First-principles data

When an In atom (neighbours O at 2.06, 2.09, 2.22, 2.23, 2.26 and 2.26 Å; nearest metal Ga at 3.02 Å; 2.8 Å from the defect) at interstitial H (charge +1; as a hydroxyl; nearest metals Ga at 2.5 Å, Zn at 2.7 Å, Zn at 2.7 Å, In at 2.8 Å and Zn at 2.8 Å) in a-InGaZnO4 cooled at a rate of 3 × 10¹² K/s is calculated with LAK ΔSCF on r²SCAN geometries (remark: not checked against measurements; a learned potential made the glass; without the cell's charged background, about 0.2 eV higher per unit of positive charge), the In 3d BE shift vs. mean In BE of the defect-free film is 0.06 eV.
We ran r²SCAN ΔSCF on an In atom (neighbours O at 2.14, 2.14, 2.18, 2.34, 2.59 and 2.60 Å; H at 1.90 Å; nearest metal In at 3.09 Å; 1.9 Å from the defect) at an O vacancy holding one H (charge +1; as H on metal; the missing O was bonded to 4 In; nearest metals In at 2.1 Å, In at 2.2 Å, In at 2.3 Å, Ga at 3.3 Å and In at 3.6 Å) in amorphous indium gallium oxide with an atomic In:Ga ratio of 1:2 (remark: not checked against measurements; a learned potential made the glass; without the cell's charged background, about 0.2 eV higher per unit of positive charge) and found that its In 3d BE shift vs. mean In BE of the defect-free film is 0.64 eV.
When an In atom (with a share of the trapped electrons; neighbours O at 2.08, 2.13 and 2.17 Å; nearest metal In at 2.84 Å; 1.72 Å from the defect) at an O vacancy (charge 0; the missing O was bonded to 2 In and 2 Zn; nearest metals In at 1.7 Å, In at 2.2 Å, Zn at 2.2 Å, Zn at 2.6 Å and In at 3.4 Å) in amorphous InGaZnO_x (In/Ga/Zn molar ratio 4/2/3) is calculated with HSE06 ΔSCF on r²SCAN geometries (remark: not checked against measurements; a learned potential made the glass), the In 3d BE shift vs. mean In BE of the defect-free film is -0.30 eV.
When an In atom (neighbours O at 2.06, 2.15, 2.20 and 2.23 Å; H at 1.93 Å; nearest metal Zn at 2.95 Å; 1.87 Å from the defect) at an O vacancy holding two H (charge +2; as one H on metal and a hydroxyl; the missing O was bonded to 3 In and 1 Zn; nearest metals In at 1.9 Å, In at 2.3 Å, Zn at 2.6 Å, In at 2.8 Å and In at 3.4 Å) in amorphous InGaZnO_x (In/Ga/Zn molar ratio 10/1/1) is calculated with HSE06 ΔSCF on r²SCAN geometries (remark: not checked against measurements; a learned potential made the glass; without the cell's charged background, about 0.2 eV higher per unit of positive charge), the In 3d BE shift vs. mean In BE of the defect-free film is 0.21 eV.
When an In atom (neighbours O at 2.09, 2.12, 2.14 and 2.20 Å; H at 1.85 Å; nearest metal Zn at 2.97 Å; 1.85 Å from the defect) at an O vacancy holding one H (charge +1; as H on metal; the missing O was bonded to 1 In, 1 Ga and 2 Zn; nearest metals Zn at 1.6 Å, In at 2.0 Å, Ga at 2.5 Å, Zn at 3.1 Å and Zn at 3.3 Å) in amorphous InGaZnO_x (In/Ga/Zn molar ratio 1/1/2) is calculated with HSE06 ΔSCF on r²SCAN geometries (remark: not checked against measurements; a learned potential made the glass; includes a lasting rearrangement of the glass; without the cell's charged background, about 0.2 eV higher per unit of positive charge), the In 3d BE shift vs. mean In BE of the defect-free film is 0.02 eV.
We ran HSE06 ΔSCF on r²SCAN geometries on an In atom (neighbours O at 2.05, 2.14, 2.15, 2.35 and 2.55 Å; H at 1.84 Å; nearest metal In at 3.18 Å; 1.84 Å from the defect) at interstitial H (charge -1; as H on metal; nearest metals In at 1.8 Å, In at 2.0 Å, In at 2.8 Å, In at 3.2 Å and In at 3.3 Å) in amorphous form of In2O3 (remark: not checked against measurements; a learned potential made the glass; usually not the lowest form at this charge; without the cell's charged background, about 0.2 eV higher per unit of positive charge) and found that its In 3d BE shift vs. mean In BE of the defect-free film is -0.03 eV.
We ran LAK ΔSCF on r²SCAN geometries on the metal atom (of those within 4 Å) whose 1s level changes most at an O vacancy (charge +2) in amorphous In-Ga-Zn oxide (In:Ga:Zn = 2:1:1) (remark: not checked against measurements; a learned potential made the glass; without the cell's charged background, about 0.2 eV higher per unit of positive charge; some sites include a lasting rearrangement of the glass) and found that its site-averaged In 3d CLS in 4-fold oxygen coordination (6 sites, site BE minus mean In BE in the defect-free film) is 0.57 eV and its site-averaged In 3d CLS in 5-fold oxygen coordination (5 sites, site BE minus mean In BE in the defect-free film) is 0.46 eV.
We ran HSE06 ΔSCF on an In atom (bonded to 4 O at 2.08 to 2.12 Å; 4.0 Å from the defect's centre; 0.8 Å into the amorphous Al2O3 from the interface) at an O vacancy with added H (charge +3; 2.2 Å into the amorphous In3GaZn2O8 from the interface) in a stack of amorphous Al2O3/amorphous In3GaZn2O8 heterostructure (remark: atoms' shifts narrowly missed their lab check; one small model of the interface; includes a wider rearrangement of the stack; atoms move off their sites; the passivant doesn't stay bonded at the defect; includes this model's interface dipole) and found that its ΔE_B(In 3d) referenced to the average line position inside the a-In3GaZn2O8 layer without the defect is 1.66 eV.
We ran LAK ΔSCF on r²SCAN geometries on an In atom (neighbours O at 2.15, 2.17, 2.17, 2.19, 2.19 and 2.23 Å; nearest metal In at 3.19 Å; 2.63 Å from the defect) at interstitial H (charge +1; as a hydroxyl; nearest metals In at 2.6 Å, In at 2.6 Å, Ga at 2.8 Å, In at 2.8 Å and In at 3.2 Å) in amorphous indium gallium oxide with an atomic In:Ga ratio of 3:1 (remark: not checked against measurements; a learned potential made the glass; includes a lasting rearrangement of the glass; without the cell's charged background, about 0.2 eV higher per unit of positive charge) and found that its In 3d BE shift vs. mean In BE of the defect-free film is -0.10 eV.
When an In atom (with a share of the trapped electrons; neighbours O at 2.11, 2.15 and 2.20 Å; nearest metal Ga at 2.62 Å; 1.71 Å from the defect) at an O vacancy (charge 0; the missing O was bonded to 2 In and 1 Ga; nearest metals Ga at 1.5 Å, In at 1.7 Å, In at 2.7 Å, Ga at 3.1 Å and Ga at 3.2 Å) in amorphous indium gallium oxide with an atomic In:Ga ratio of 1:1 is calculated with HSE06 ΔSCF on r²SCAN geometries (remark: not checked against measurements; a learned potential made the glass), the In 3d BE shift vs. mean In BE of the defect-free film is -0.05 eV.
We ran LAK ΔSCF on r²SCAN geometries on an In atom (with a share of the trapped electrons; neighbours O at 2.07, 2.11 and 2.16 Å; nearest metal In at 2.69 Å; 4.13 Å from the defect) at interstitial H (charge -1; as a hydroxyl; nearest metals In at 2.4 Å, In at 2.4 Å, In at 2.5 Å, In at 2.9 Å and Ga at 3.0 Å) in amorphous InGaZnO_x (In/Ga/Zn molar ratio 4/1/1) (remark: not checked against measurements; a learned potential made the glass; metals trap two of the electrons, and in HSE06 such forms are almost never as stable as charge +1; includes a lasting rearrangement of the glass; without the cell's charged background, about 0.2 eV higher per unit of positive charge) and found that its In 3d BE shift vs. mean In BE of the defect-free film is -0.08 eV.
We ran LAK ΔSCF on r²SCAN geometries on the nearest metal to an H on metal at an O vacancy holding two H (charge 0) in amorphous InGaZnO_x (In/Ga/Zn molar ratio 5/1/3) (remark: not checked against measurements; a learned potential made the glass; some sites include a lasting rearrangement of the glass) and found that its In 3d BE shift vs. the defect-free film's In mean (average of 6 In sites) is 0.12 eV, its lower end of the range of In 3d binding-energy shifts ΔE_b at 6 In sites (zero at the In mean of the film without defects) is -0.61 eV, its E_b(In 3d, highest of 6 In sites) − E_b(In 3d, defect-free film mean) is 0.62 eV and its 1σ of the In 3d CLS (N = 6 sites with In as that atom) is 0.41 eV.